CO/NiSi2(111) (Si-terminated) by optB88-vdW//rev-vdW-DF2 (remark: the same calculation in rev-vdW-DF2 missed its lab check on binding energies) -> harmonic Gibbs free energy of adsorption at 10 Pa and 200 °C 0.84 eV, harmonic Gibbs free energy of adsorption at 10 Pa and 300 °C 1.06 eV, harmonic Gibbs free energy of adsorption at 10 Pa and 400 °C 1.27 eV
CH3CH(CH3)NHCCH adsorbed on Co/Si-terminated CoSi(100) by optB88-vdW//rev-vdW-DF2 (remark: the same calculation in rev-vdW-DF2 missed its lab check on binding energies) -> harmonic Gibbs free energy of adsorption at 10 Pa and 200 °C -1.34 eV, harmonic Gibbs free energy of adsorption at 10 Pa and 300 °C -1.04 eV, harmonic Gibbs free energy of adsorption at 10 Pa and 400 °C -0.74 eV
PtF2 adsorbed on Si-terminated PtSi(011) (axes b < a < c) by rev-vdW-DF2 (remark: this method missed its lab check on binding energies; some starts fell apart, so it may be short-lived) -> harmonic Gibbs free energy of adsorption at 10 Pa and 200 °C -2.29 eV, harmonic Gibbs free energy of adsorption at 10 Pa and 300 °C -2.05 eV, harmonic Gibbs free energy of adsorption at 10 Pa and 400 °C -1.82 eV
HCHO on the Co/Si-terminated (110) surface of CoSi2 by optB88-vdW//rev-vdW-DF2 (remark: the same calculation in rev-vdW-DF2 missed its lab check on binding energies) -> harmonic Gibbs free energy of adsorption at 10 Pa and 200 °C -0.71 eV, harmonic Gibbs free energy of adsorption at 10 Pa and 300 °C -0.45 eV, harmonic Gibbs free energy of adsorption at 10 Pa and 400 °C -0.20 eV
Si(CH3)3(OH) adsorbed on the Mo(110) surface by rev-vdW-DF2 (remark: this method missed its lab check on binding energies) -> harmonic Gibbs free energy of adsorption at 10 Pa and 200 °C 0.24 eV, harmonic Gibbs free energy of adsorption at 10 Pa and 300 °C 0.49 eV, harmonic Gibbs free energy of adsorption at 10 Pa and 400 °C 0.74 eV
AlHF2 adsorbed on Al/Co-terminated CoAl(110) by r2SCAN+rVV10//rev-vdW-DF2 (remark: the same calculation in rev-vdW-DF2 missed its lab check on binding energies; the slab's lower magnetic state isn't used) -> harmonic Gibbs free energy of adsorption at 10 Pa and 200 °C -1.78 eV, harmonic Gibbs free energy of adsorption at 10 Pa and 300 °C -1.52 eV, harmonic Gibbs free energy of adsorption at 10 Pa and 400 °C -1.27 eV
F(ads) on IrAl(110), Al/Ir-terminated by RPBE//rev-vdW-DF2 (remark: the same calculation in rev-vdW-DF2 missed its lab check on binding energies) -> harmonic Gibbs free energy of adsorption at 10 Pa and 200 °C -3.13 eV, harmonic Gibbs free energy of adsorption at 10 Pa and 300 °C -2.93 eV, harmonic Gibbs free energy of adsorption at 10 Pa and 400 °C -2.73 eV
CO2 adsorbed on the Co(0001) surface by rev-vdW-DF2 (remark: this method missed its lab check on binding energies) -> harmonic Gibbs free energy of adsorption at 10 Pa and 200 °C 0.79 eV, harmonic Gibbs free energy of adsorption at 10 Pa and 300 °C 0.97 eV, harmonic Gibbs free energy of adsorption at 10 Pa and 400 °C 1.16 eV
C(CH2CH3)CH2CH2CH2CH ring adsorbed on Al/Ni-terminated NiAl(110) by r2SCAN+rVV10//rev-vdW-DF2 (remark: the same calculation in rev-vdW-DF2 missed its lab check on binding energies) -> harmonic Gibbs free energy of adsorption at 10 Pa and 200 °C 0.50 eV, harmonic Gibbs free energy of adsorption at 10 Pa and 300 °C 0.76 eV, harmonic Gibbs free energy of adsorption at 10 Pa and 400 °C 1.01 eV
Al(CH3CH(CH2)CH3)Br2 adsorbed on Al-terminated Al3Ti(110) by rev-vdW-DF2 (remark: this method missed its lab check on binding energies) -> harmonic Gibbs free energy of adsorption at 10 Pa and 200 °C -0.60 eV, harmonic Gibbs free energy of adsorption at 10 Pa and 300 °C -0.32 eV, harmonic Gibbs free energy of adsorption at 10 Pa and 400 °C -0.04 eV
MoOBr2 adsorbed on Si-terminated Mo5Si3(110) by r2SCAN+rVV10//rev-vdW-DF2 (remark: the same calculation in rev-vdW-DF2 missed its lab check on binding energies) -> harmonic Gibbs free energy of adsorption at 10 Pa and 200 °C -2.86 eV, harmonic Gibbs free energy of adsorption at 10 Pa and 300 °C -2.54 eV, harmonic Gibbs free energy of adsorption at 10 Pa and 400 °C -2.23 eV
Al(acac)(CH3)2 adsorbate on the (10-11) facet of ruthenium, acac: acetylacetonate by rev-vdW-DF2 (remark: this method missed its lab check on binding energies) -> harmonic Gibbs free energy of adsorption at 10 Pa and 200 °C -1.45 eV, harmonic Gibbs free energy of adsorption at 10 Pa and 300 °C -1.10 eV, harmonic Gibbs free energy of adsorption at 10 Pa and 400 °C -0.76 eV
cyclopentadiene molecule adsorbed on the (111) face of copper by r2SCAN+rVV10//rev-vdW-DF2 (remark: the same calculation in rev-vdW-DF2 missed its lab check on binding energies) -> harmonic Gibbs free energy of adsorption at 10 Pa and 200 °C 0.26 eV, harmonic Gibbs free energy of adsorption at 10 Pa and 300 °C 0.51 eV, harmonic Gibbs free energy of adsorption at 10 Pa and 400 °C 0.76 eV
SiI4(ads) on TiSi(210) (Si-term., b < c < a) by rev-vdW-DF2 (remark: this method missed its lab check on binding energies; an adsorbate has partly split; some starts fell apart, so it may be short-lived) -> harmonic Gibbs free energy of adsorption at 10 Pa and 200 °C -1.67 eV, harmonic Gibbs free energy of adsorption at 10 Pa and 300 °C -1.42 eV, harmonic Gibbs free energy of adsorption at 10 Pa and 400 °C -1.17 eV
TaBr4/TaSi2(10-12) (Si-terminated) by r2SCAN+rVV10//rev-vdW-DF2 (remark: the same calculation in rev-vdW-DF2 missed its lab check on binding energies) -> harmonic Gibbs free energy of adsorption at 10 Pa and 200 °C -1.60 eV, harmonic Gibbs free energy of adsorption at 10 Pa and 300 °C -1.31 eV, harmonic Gibbs free energy of adsorption at 10 Pa and 400 °C -1.02 eV
TiI3 on Al-terminated gamma-TiAl(110) by RPBE//rev-vdW-DF2 (remark: the same calculation in rev-vdW-DF2 missed its lab check on binding energies) -> harmonic Gibbs free energy of adsorption at 10 Pa and 200 °C -0.45 eV, harmonic Gibbs free energy of adsorption at 10 Pa and 300 °C -0.16 eV, harmonic Gibbs free energy of adsorption at 10 Pa and 400 °C 0.12 eV
RuI3/RuAl(100) (Al-terminated) by rev-vdW-DF2 (remark: this method missed its lab check on binding energies; some starts fell apart, so it may be short-lived) -> harmonic Gibbs free energy of adsorption at 10 Pa and 200 °C -4.26 eV, harmonic Gibbs free energy of adsorption at 10 Pa and 300 °C -3.97 eV, harmonic Gibbs free energy of adsorption at 10 Pa and 400 °C -3.68 eV
SiClF3* on mixed Ru/Si-terminated RuSi(110) (CsCl structure) by rev-vdW-DF2 (remark: this method missed its lab check on binding energies) -> harmonic Gibbs free energy of adsorption at 10 Pa and 200 °C 0.89 eV, harmonic Gibbs free energy of adsorption at 10 Pa and 300 °C 1.12 eV, harmonic Gibbs free energy of adsorption at 10 Pa and 400 °C 1.34 eV
SiH3N(CH3)2 on Si-terminated C54-TiSi2(111) by optB88-vdW//rev-vdW-DF2 (remark: the same calculation in rev-vdW-DF2 missed its lab check on binding energies; some starts fell apart, so it may be short-lived) -> harmonic Gibbs free energy of adsorption at 10 Pa and 200 °C 0.42 eV, harmonic Gibbs free energy of adsorption at 10 Pa and 300 °C 0.70 eV, harmonic Gibbs free energy of adsorption at 10 Pa and 400 °C 0.98 eV
AlF adsorbed on Rh(211) by RPBE//rev-vdW-DF2 (remark: the same calculation in rev-vdW-DF2 missed its lab check on binding energies) -> harmonic Gibbs free energy of adsorption at 10 Pa and 200 °C -2.22 eV, harmonic Gibbs free energy of adsorption at 10 Pa and 300 °C -1.99 eV, harmonic Gibbs free energy of adsorption at 10 Pa and 400 °C -1.76 eV
H2 on the Al/Rh-terminated (110) surface of RhAl by RPBE//rev-vdW-DF2 (remark: the same calculation in rev-vdW-DF2 missed its lab check on binding energies) -> harmonic Gibbs free energy of adsorption at 10 Pa and 200 °C 0.65 eV, harmonic Gibbs free energy of adsorption at 10 Pa and 300 °C 0.85 eV, harmonic Gibbs free energy of adsorption at 10 Pa and 400 °C 1.04 eV
Ir(EtCp)(chd) adsorbed on Ir(111), chd: 1,3-cyclohexadiene by optB88-vdW//rev-vdW-DF2 (remark: the same calculation in rev-vdW-DF2 missed its lab check on binding energies) -> harmonic Gibbs free energy of adsorption at 10 Pa and 200 °C 0.02 eV, harmonic Gibbs free energy of adsorption at 10 Pa and 300 °C 0.32 eV, harmonic Gibbs free energy of adsorption at 10 Pa and 400 °C 0.62 eV
Mo2N(001) slab (β phase, Mo/N termination) with PH3 adsorbed by r2SCAN+rVV10//rev-vdW-DF2 (remark: the same calculation in rev-vdW-DF2 missed its lab check on binding energies) -> harmonic Gibbs free energy of adsorption at 10 Pa and 200 °C -0.24 eV, harmonic Gibbs free energy of adsorption at 10 Pa and 300 °C -0.02 eV, harmonic Gibbs free energy of adsorption at 10 Pa and 400 °C 0.20 eV
HN(CH3)2/IrSi(011), Si-terminated, axes b < a < c by RPBE//rev-vdW-DF2 (remark: the same calculation in rev-vdW-DF2 missed its lab check on binding energies) -> harmonic Gibbs free energy of adsorption at 10 Pa and 200 °C 0.43 eV, harmonic Gibbs free energy of adsorption at 10 Pa and 300 °C 0.68 eV, harmonic Gibbs free energy of adsorption at 10 Pa and 400 °C 0.93 eV
TaCp(CO)4 adsorbed on Al-terminated Al3Ta(110) by rev-vdW-DF2 (remark: this method missed its lab check on binding energies) -> harmonic Gibbs free energy of adsorption at 10 Pa and 200 °C 0.57 eV, harmonic Gibbs free energy of adsorption at 10 Pa and 300 °C 0.87 eV, harmonic Gibbs free energy of adsorption at 10 Pa and 400 °C 1.17 eV
single-atom I adsorbate on the W(110) facet by RPBE//rev-vdW-DF2 (remark: the same calculation in rev-vdW-DF2 missed its lab check on binding energies) -> harmonic Gibbs free energy of adsorption at 10 Pa and 200 °C -2.00 eV, harmonic Gibbs free energy of adsorption at 10 Pa and 300 °C -1.79 eV, harmonic Gibbs free energy of adsorption at 10 Pa and 400 °C -1.58 eV
SiH3I on Ni-terminated δ-Ni2Si(100), indexed with b < a < c by rev-vdW-DF2 (remark: this method missed its lab check on binding energies) -> harmonic Gibbs free energy of adsorption at 10 Pa and 200 °C -1.07 eV, harmonic Gibbs free energy of adsorption at 10 Pa and 300 °C -0.81 eV, harmonic Gibbs free energy of adsorption at 10 Pa and 400 °C -0.56 eV
atomic F adsorbed on Mo/Si-terminated tetragonal MoSi2(110) by r2SCAN+rVV10//rev-vdW-DF2 (remark: the same calculation in rev-vdW-DF2 missed its lab check on binding energies) -> harmonic Gibbs free energy of adsorption at 10 Pa and 200 °C -3.77 eV, harmonic Gibbs free energy of adsorption at 10 Pa and 300 °C -3.57 eV, harmonic Gibbs free energy of adsorption at 10 Pa and 400 °C -3.36 eV
SiBr3Cl/t-WSi2(112) (Si-terminated) by optB88-vdW//rev-vdW-DF2 (remark: the same calculation in rev-vdW-DF2 missed its lab check on binding energies) -> harmonic Gibbs free energy of adsorption at 10 Pa and 200 °C 0.67 eV, harmonic Gibbs free energy of adsorption at 10 Pa and 300 °C 0.93 eV, harmonic Gibbs free energy of adsorption at 10 Pa and 400 °C 1.19 eV
c-[CH2CH2CH2CH2CH2] adsorbed on MnP-structured RhSi(011) with Si termination (axis order b < a < c) by r2SCAN+rVV10//rev-vdW-DF2 (remark: the same calculation in rev-vdW-DF2 missed its lab check on binding energies) -> harmonic Gibbs free energy of adsorption at 10 Pa and 200 °C 0.61 eV, harmonic Gibbs free energy of adsorption at 10 Pa and 300 °C 0.85 eV, harmonic Gibbs free energy of adsorption at 10 Pa and 400 °C 1.08 eV
MoO2I2 adsorbed on Si-terminated Mo3Si(110) by optB88-vdW//rev-vdW-DF2 (remark: the same calculation in rev-vdW-DF2 missed its lab check on binding energies) -> harmonic Gibbs free energy of adsorption at 10 Pa and 200 °C -2.35 eV, harmonic Gibbs free energy of adsorption at 10 Pa and 300 °C -2.04 eV, harmonic Gibbs free energy of adsorption at 10 Pa and 400 °C -1.74 eV
C2H2 on the Al/Sc-terminated (111) surface of Al3Sc by rev-vdW-DF2 (remark: this method missed its lab check on binding energies) -> harmonic Gibbs free energy of adsorption at 10 Pa and 200 °C -1.12 eV, harmonic Gibbs free energy of adsorption at 10 Pa and 300 °C -0.86 eV, harmonic Gibbs free energy of adsorption at 10 Pa and 400 °C -0.61 eV